Simulation summary

At the r²SCAN+rVV10 level, Dy-substituted polar orthorhombic ZrO2 with Dy on 18.8% of cation sites and 4.69% of the O sites vacant to compensate it (0 GPa, Zr26Dy6O61 quasirandom supercell, single configuration) (remark: the polar phase is strongly distorted; a more distorted form of the stress-free polar phase is lower) shows a Dy effective coordination number of 6.5, a mean Dy bond length of 2.288 Å, a Zr effective coordination number of 6.5, a mean Zr bond length of 2.144 Å, an O effective coordination number of 3.4 and a mean O bond length of 2.162 Å.

At the r²SCAN+rVV10 level, Dy-substituted polar orthorhombic HfO2 with Dy on 18.8% of cation sites and 4.69% of the O sites vacant to compensate it (0 GPa, Hf26Dy6O61 quasirandom supercell, single configuration) (remark: the polar phase is strongly distorted) shows a Dy effective coordination number of 7.0, a mean Dy bond length of 2.312 Å, a Hf effective coordination number of 6.5, a mean Hf bond length of 2.127 Å, an O effective coordination number of 3.4 and a mean O bond length of 2.150 Å.

According to r²SCAN+rVV10, antipolar orthorhombic (Pbca) ZrO2 doped with 12.5 cat.% Dy, charge-compensated by oxygen vacancies on 3.12% of the O sites (0 GPa, Zr28Dy4O62 quasirandom supercell, single configuration) has a Dy effective coordination number of 6.8, a mean Dy bond length of 2.299 Å, a Zr effective coordination number of 6.6, a mean Zr bond length of 2.142 Å, an O effective coordination number of 3.4 and a mean O bond length of 2.153 Å.

According to r²SCAN+rVV10, tetragonal (P42/nmc) HfO2 with Dy on 12.5% of the cation sites and compensating vacancies on 3.12% of the O sites (stress-free, one quasi-random Hf28Dy4O62 cell) (remark: the tetragonal cell is distorted, and is tetragonal only on average) has a Dy effective coordination number of 7.8, a mean Dy bond length of 2.344 Å, a Hf effective coordination number of 6.7, a mean Hf bond length of 2.135 Å, an O effective coordination number of 3.4 and a mean O bond length of 2.154 Å.

According to r²SCAN+rVV10, antipolar orthorhombic (Pbca) Hf0.5Zr0.5O2 with Dy on 12.5% of the cation sites and compensating vacancies on 3.12% of the O sites (stress-free, one quasi-random Hf14Zr14Dy4O62 cell) has a Dy effective coordination number of 6.7, a mean Dy bond length of 2.295 Å, a Hf effective coordination number of 6.6, a mean Hf bond length of 2.125 Å, a Zr effective coordination number of 6.6 and a mean Zr bond length of 2.143 Å.